At the r2SCAN meta-GGA level, CaY<sub>2</sub>Cu<sub>2</sub>AgIn<sub>3</sub> (space group Amm2, no. 38) shows a dip position in the reflection spectrum of 430 nm and a reflectivity at the dip of 49 %.